Computed values

W3GeSi5 in Fmm2, +4.5% (001) biaxial strain by DFT (PBEsol) -> lattice parameter a 4.760 Å, b-axis lattice constant 14.28 Å, lattice parameter c 7.765 Å, theoretical density 9.620 g/cm^3, ⟨dNN⟩ 2.568 Å, shortest bond length from Ge to its first coordination sphere 2.565 Å
CaAu5 in F-43m by r2SCAN meta-GGA -> N(E) within ~0.2 eV of EF 0.299 states/eV per atom
AuInTe2 in P3m1 by PET-OMat-S (machine-learned potential) -> formation energy per atom -0.22 eV per atom
MgMo4Al in C2/m by revTPSS -> calculated bandgap energy 0.00 eV
ordered Ga0.5Al0.5As in P1 by DFT (PBE) -> calculated bandgap energy 0.95 eV
HAlO2 in Pmmn by r2SCAN+D3(BJ) (remark: doubtful: it includes the strain energy of another functional's geometry) -> formation energy per atom -2.53 eV per atom; vs measured: HAlO2 (γ, orthorhombic, Cmcm): formation enthalpy -2.56 eV/atom (298.15 K)
WTeCrO9 in P3m1 by DFT (PBE) (remark: doubtful) -> ⟨dNN⟩ 1.840 Å
Zr2CN in Pmmn by DFT-LDA (remark: doubtful: it includes the strain energy of another functional's geometry) -> energy relative to the Pm ordering -3.207 meV per atom